DFT results

[MACE-MPA-0 (machine-learned potential)] Ti₅NbC₂N₄ (Amm2) (remark: without LO-TO splitting): ω_max(Γ) = 669 cm^-1
[PBEsol] CdHg₆Te₇ (R3m), with the lattice vectors of MgHg₆Te₇ (remark: without LO-TO splitting): ω_max(Γ) = 150 cm^-1
[SevenNet-0 (machine-learned potential)] CeScSi (I4/mmm), -3% biaxial strain in the (001) plane (remark: without LO-TO splitting): ω_max(Γ) = 241 cm^-1
[SevenNet-0 (machine-learned potential)] Sc₆P₃TeSe₂ (C2/m) (remark: without LO-TO splitting): ω_max(Γ) = 302 cm^-1